Computed values

BEEF-vdW run on Cs₂CuAuC₄ (space group P4/mmm, no. 123) finished: average electron effective mass = 0.47 m_0